Computed values

Ni3Si [P63/mmc]
functional: r2SCAN
principal component of the electric field gradient at the nickel site: -1.76 ×10²¹ V/m²
Ni quadrupolar asymmetry parameter η_Q: 0.74
magnitude of e²qQ/h at the Ni site: 6.91 MHz
highest Ni NQR frequency: 3.76 MHz
principal component of the electric field gradient at the silicon site: -1.13 ×10²¹ V/m²
Si quadrupolar asymmetry parameter η_Q: 0.00

Ca2In9Sn [P4/mmm, tetragonal]
functional: r2SCAN
principal component of the electric field gradient at the tin site: 4.94 ×10²¹ V/m²
Sn quadrupolar asymmetry parameter η_Q: 0.00

Ca2AlWO6 [P21/c]
functional: r²SCAN+U
principal component of the electric field gradient at the calcium site: -2.34 ×10²¹ V/m²
Ca quadrupolar asymmetry parameter η_Q: 0.50
magnitude of e²qQ/h at the Ca site: 2.31 MHz
highest Ca NQR frequency: 0.481 MHz
principal component of the electric field gradient at the aluminum site: 1.63 ×10²¹ V/m²
Al quadrupolar asymmetry parameter η_Q: 0.19

pyrargyrite Ag3SbS3 [R3c, rhombohedral]
functional: r²SCAN+rVV10
principal component of the electric field gradient at the silver site: -15.7 ×10²¹ V/m²
Ag quadrupolar asymmetry parameter η_Q: 0.66
principal component of the electric field gradient at the antimony site: -22.5 ×10²¹ V/m²
Sb quadrupolar asymmetry parameter η_Q: 0.00
magnitude of e²qQ/h at the Sb site: 296 MHz
highest Sb NQR frequency: 88.8 MHz

NaCdIn2 [Cmcm, orthorhombic]
functional: r2SCAN
principal component of the electric field gradient at the indium site: -5.83 ×10²¹ V/m²
In quadrupolar asymmetry parameter η_Q: 0.06
magnitude of e²qQ/h at the In site: 109 MHz
highest In NQR frequency: 18.1 MHz

RbAg3ZrSe4 [P-43m]
functional: r²SCAN+rVV10
principal component of the electric field gradient at the rubidium site: 0.00 ×10²¹ V/m²
principal component of the electric field gradient at the silver site: -3.71 ×10²¹ V/m²
Ag quadrupolar asymmetry parameter η_Q: 0.00
principal component of the electric field gradient at the zirconium site: 0.00 ×10²¹ V/m²
principal component of the electric field gradient at the selenium site: -13.1 ×10²¹ V/m²
Se quadrupolar asymmetry parameter η_Q: 0.00

NaAg2LuF8 [I422, tetragonal]
functional: r2SCAN
principal component of the electric field gradient at the sodium site: 0.52 ×10²¹ V/m²
Na quadrupolar asymmetry parameter η_Q: 0.00
magnitude of e²qQ/h at the Na site: 1.31 MHz
highest Na NQR frequency: 0.657 MHz
principal component of the electric field gradient at the silver site: -12.4 ×10²¹ V/m²
Ag quadrupolar asymmetry parameter η_Q: 0.01

Sc2HfGa9 [P4/mmm]
functional: r2SCAN
principal component of the electric field gradient at the scandium site: 0.31 ×10²¹ V/m²
Sc quadrupolar asymmetry parameter η_Q: 0.00
magnitude of e²qQ/h at the Sc site: 1.67 MHz
highest Sc NQR frequency: 0.357 MHz
principal component of the electric field gradient at the hafnium site: -3.51 ×10²¹ V/m²
Hf quadrupolar asymmetry parameter η_Q: 0.00

WCrB2 [I-4m2, tetragonal]
functional: r2SCAN
principal component of the electric field gradient at the tungsten site: -2.07 ×10²¹ V/m²
W quadrupolar asymmetry parameter η_Q: 0.07
principal component of the electric field gradient at the chromium site: -2.44 ×10²¹ V/m²
Cr quadrupolar asymmetry parameter η_Q: 0.54
magnitude of e²qQ/h at the Cr site: 8.84 MHz
highest Cr NQR frequency: 4.63 MHz

La2Ge3Si [Fmmm, orthorhombic]
functional: r2SCAN
principal component of the electric field gradient at the silicon site: -2.54 ×10²¹ V/m²
Si quadrupolar asymmetry parameter η_Q: 0.99

AlB2-type HfB2 [P6/mmm]
functional: r2SCAN
principal component of the electric field gradient at the hafnium site: 10.6 ×10²¹ V/m²
Hf quadrupolar asymmetry parameter η_Q: 0.00
magnitude of e²qQ/h at the Hf site: 866 MHz
highest Hf NQR frequency: 186 MHz
principal component of the electric field gradient at the boron site: 0.06 ×10²¹ V/m²
B quadrupolar asymmetry parameter η_Q: 0.00

Fr2PoS2 [Cmc21]
functional: r²SCAN+rVV10
principal component of the electric field gradient at the polonium site: -227 ×10²¹ V/m²
Po quadrupolar asymmetry parameter η_Q: 0.13
principal component of the electric field gradient at the sulfur site: 19.1 ×10²¹ V/m²
S quadrupolar asymmetry parameter η_Q: 0.09
magnitude of e²qQ/h at the S site: 32.1 MHz
highest S NQR frequency: 16.1 MHz